Formula & Space group & Case & Functional & Remark & Result \\
\hline
interstitial O near the interface of SiO2 on Si0.75Ge0.25(001) strained to Si & - & 3.7 Å into the amorphous SiO2 from interface 2, bonded to 1 O + 1 Si at charge 0, bonded to 2 Si at charge -2 & DFT-r2SCAN & one site in one model; the defect moves or rebonds away from this site; its depth differs with its charge; the same calculation in HSE06 missed its lab check & effective correlation energy U (charge -1) 0.88 eV \\
Mn atom dissolved interstitially in amorphous Al2O3 & - & most stable site in each amorphous cell, cell-averaged & HSE06 on r²SCAN geometries & not checked against measurements; a learned potential made the glass & transition level above valence band (+3/+2) 1.10 eV \\
H loss from adsorbed SiH4 to give SiH3* and H* on the Co/Si termination of CoSi(100) in the presence of preadsorbed Si (13.7 atoms nm⁻²) & - & slab area 1.17 × 10⁻¹⁴ cm² per cell & r²SCAN+rVV10//rev-vdW-DF2 & not checked against measurements; the slab's lower magnetic state isn't used & reaction energy (each species adsorbed separately) -1.07 eV \\
silicon carbodiimide nitride & No. 41 & Zr_{C}, atoms exchanged with reservoirs of the pure elements & r²SCAN with HSE06 band edges & not converged with the cell's size; not checked against measurements & formation energy with Fermi level in mid gap -0.26 eV; most stable charge with Fermi level in mid gap 0.00 e \\
monoclinic zirconia & No. 14 & Pd_{Zr}, spin-polarized, total moment 1 μB at charge state +1 and 0 μB at charge state 0 & HISS & the same atoms are lower as another defect; the host also self-traps holes; such values missed their lab check & vertical photoionization energy (hole release from charge +1) 2.33 eV \\
zinc-blende gallium phosphide & No. 216 & Vac_{P}–Mg_{Ga}, charge 0, atom: P with 3 Ga at 2.33 to 2.34 Å and 1 Mg at 2.49 Å, 2.5 Å from the defect & HSE06 ΔSCF on r²SCAN geometries & such values missed their lab check, which had only other elements; one k-point can split like atoms by about 0.3 eV & core-level P 2p binding-energy shift (relative to the perfect crystal) -0.58 eV \\
interstitial H near the interface of HfSiO4 on Si(001) & - & 0.1 Å into the amorphous HfSiO4 from interface 2, the lower (001) face of Si against HfSiO4, bonded to 2 Si at charge +1, bonded to 1 Si at charge -1 & DFT-HSE06 & one site in one model; this method missed its lab check; includes rebonding & mass-weighted displacement ΔQ between the charge states (+1/-1) 7.0 amu^½ Å \\
Si40O70 model of amorphous SiOₓ with x = 1.75 & - & reaction Si-Si + HBr → Si-Br + H-Si of one molecule with one Si-Si bond, selected typical bond: 2.38 Å, target Si coordination: 3 O and 1 Si, leaving Si coordination: 3 O and 1 Si, angles to the bond at the leaving atom: 107°, 108°, 118° & rev-vdW-DF2 on r²SCAN+rVV10 geometries & barely checked against measurements; the glass is a bond-switching model; other bonds change too; probably about 0.2 eV too low, to judge by coupled cluster on molecules & transition-state energy (relative to the free gas and the empty glass) 1.63 eV; activation barrier (from the molecule's lowest state beside the bond) 1.44 eV \\
H-saturated diamond(111) & - & neutral S atom on C's site, slab model with a 0.88 nm² lateral cell & r²SCAN+rVV10 & this method missed its lab check; a carrier lies partly on the slab's underside; its electronic state is in doubt & segregation energy from the eighth atomic layer to the top atomic layer (negative if favourable) -5.60 eV; segregation energy from the eighth atomic layer to the fourth atomic layer (negative if favourable) -0.14 eV; segregation energy from the eighth atomic layer to the top atomic layer, with that site's H gone to the gas as ½ H2 (negative if favourable) -5.98 eV \\
cleavage of the Si–O bond in Si(OSiH3)(CH3)2-OSiH3, a molecular model of low-k organosilicate glass, by aqueous H3PO4 + H3O⁺ & - & with 3 extra water molecules treated explicitly, 1 mol L⁻¹ preassembled etchant, via an associative pathway & ωB97M-V/C-PCM//B3LYP-D4 & this method missed its lab check; the change with temperature is unreliable & log10 of the Eyring rate per bond in s⁻¹ (80 °C, 1 mol/L of preassociated etchant) -2.2; log10 of the Eyring rate per bond in s⁻¹ (160 °C, 1 mol/L of preassociated etchant) -1.2 \\
SiHCl3 adsorbed on bare rutile SnO2(110) & - & coverage 0.78 per nm², reacted: split into SiCl3 (on O) and H (on O), 1 Si-H bond opened & r²SCAN+rVV10 & not checked against measurements; electrons probably enter the slab's conduction band, so it's sensitive to the cell and method; depends on the slab's thickness; other products may be lower & reactive adsorption energy from the gas (negative if exothermic) -3.36 eV \\
bare Al(111) & - & reaction NH3 → NH2* + H* (dissociative adsorption), 1.10 nm² cell & transition-state theory on RPBE//r²SCAN+rVV10 & r2SCAN+rVV10 missed its lab check on barriers & log10 of the rate constant of crossing the barrier in s⁻¹ (from the adsorbed state, 300 °C) 2.5; log10 of the rate constant of crossing the barrier in s⁻¹ (from the adsorbed state, 400 °C) 4.1 \\
reaction Mo((CH3)3CN)2(N(CH3)2)2* → Mo((CH3)3CN)2(N(CH3)2)* + N(CH3)2* on Si-terminated tetragonal MoSi2(112) precovered with 3.6 I per nm² & - & slab area 1.65 × 10⁻¹⁴ cm² per cell & r²SCAN+rVV10//rev-vdW-DF2 & the same calculation in rev-vdW-DF2 missed its lab check on clean surfaces' barriers; the clean surface was searched harder than the layer; no saddle was found on the path; it binds differently on the clean surface & energy of the proposed path's top less that on the clean surface, both relative to the gas 1.00 eV \\
pristine α-Al2O3(1-102) & - & recoil ejection of O from the surface, 13.66 eV O recoil perpendicular to and away from the surface, site 0.92 Å below the outermost atom, 4 O–Al surface bonds, cell area 1.22 nm², 0 K, one run & r²SCAN molecular dynamics & - & kinetic energy of the O along the normal (at 4.26 fs) 12.49 eV; kinetic energy of the O along the normal (at 8.84 fs) 10.17 eV; kinetic energy of the O along the normal (at 13.08 fs) 8.07 eV; kinetic energy of the O along the normal (at 18.97 fs) 5.68 eV; kinetic energy of the O along the normal (at 26 fs) 4.03 eV; kinetic energy of the O along the normal (at 32.81 fs) 3.06 eV \\
p(2×1)-O/W(110) (0.5 ML, threefold hollow) & - & surface W atom (bonded to 2 O and 10 W, and to N of the adsorbate; 1.0 Å below the adsorbate-free surface's top heavy atom) beside the adsorbed product of the step Ti(NMe2)4 → Ti(NMe2)3* + NMe2*, 0.88 nm⁻² coverage & r²SCAN+rVV10 & the product may have lower forms & shortest bond length W-O 2.08 Å; longest bond length W-O 2.11 Å; shortest bond length W-W 2.59 Å; longest bond length W-W 3.26 Å; bond length W-N (to the adsorbate) 2.23 Å \\
zinc-blende indium phosphide & - & Si_{In}–P_{In}, lowest formation energy configuration for each q & DFT-HSE06 & - & change in formation energy at a hydrostatic volume change of -1.5% (charge +2, Fermi level at the valence band top) -162 meV; change in formation energy at a hydrostatic volume change of +1.5% (charge +2, Fermi level at the valence band top) 152 meV; change in formation energy at -2% biaxial strain in the (001) plane in the most favourable orientation (charge +2, Fermi level at the valence band top) -96 meV; change in formation energy at +2% biaxial strain in the (001) plane in the most favourable orientation (charge +2, Fermi level at the valence band top) 376 meV; change in formation energy at -1% strain under uniaxial stress along [110] in the most favourable orientation (charge +2, Fermi level at the valence band top) 20 meV; change in formation energy at +1% strain under uniaxial stress along [110] in the most favourable orientation (charge +2, Fermi level at the valence band top) 51 meV \\